Calculated properties

kawazulite (Bi2SeTe2), N_Te by HSE06 → (-/0) thermodynamic transition level above the valence band edge 0.00 eV, (-/0) thermodynamic transition level below the conduction band edge 0.71 eV
orthorhombic AlNOZn in Pmc2_1, C_N by DD-RSH-CAM → (0/+) thermodynamic transition level above the valence band edge 1.41 eV, (0/+) thermodynamic transition level below the conduction band edge 3.05 eV, (-/0) thermodynamic transition level above the valence band edge 2.41 eV, (-/0) thermodynamic transition level below the conduction band edge 2.05 eV